First-principles data

Cu substituting for Sc at the coincidence interface of Al3Sc(111) with N-terminated TiN(111), one solute atom per 0.87 nm², matched at 1:4 surface cells, rotated by 0°, TiN strained by -3.4% and -3.4% by r²SCAN (remark: not checked against measurements; an idealized interface, with no sites tried inside the TiN; the conductor would break within itself first) -> free surface segregation energy, bulk Al3Sc substitutional site → Al3Sc fracture surface (negative when surface-bound) -0.53 eV
aluminum substituted for scandium at the coincidence-site-lattice (CSL) interface of Al3Sc(111) and Ti(0001), one antisite defect in every 0.87 nm², 1:4 surface cells coincident, 0° twist, Ti lattice strained by -1.6% and -1.6% by r²SCAN (remark: not checked against measurements; an idealized interface, with no sites tried inside the Ti; the conductor would break within itself first) -> E_seg^FS, antisite from bulk Al3Sc to the Al3Sc fracture surface (negative = binding) -0.88 eV